Calculations on a vacancy–Mg defect pair (V<sub>Al</sub>–Mg<sub>Al</sub>) in α-aluminum oxide [R-3c] (in its lowest form at each charge) with HSE06 hybrid DFT (remark: the spin is unsure; the supercell may bias an open shell's anisotropy; not checked against measurements) yield a ΔE<sub>form</sub> at ε<sub>vol</sub> = -1.5% (hydrostatic), q = -1, E<sub>F</sub> at VBM of 150 meV, a ΔE<sub>form</sub> at ε<sub>vol</sub> = +1.5% (hydrostatic), q = -1, E<sub>F</sub> at VBM of -165 meV, a formation energy at -2% (001) biaxial strain relative to the unstrained crystal, charge state -1, Fermi level at the valence band maximum of 274 meV, a formation energy at +2% (001) biaxial strain relative to the unstrained crystal, charge state -1, Fermi level at the valence band maximum of -658 meV, an E<sub>form</sub>(ε = -1%) − E<sub>form</sub>(ε = 0), uniaxial σ ∥ [100], q = -1, E<sub>F</sub> = E<sub>V</sub>, lowest-energy orientation of 9 meV and an E<sub>form</sub>(ε = +1%) − E<sub>form</sub>(ε = 0), uniaxial σ ∥ [100], q = -1, E<sub>F</sub> = E<sub>V</sub>, lowest-energy orientation of -135 meV.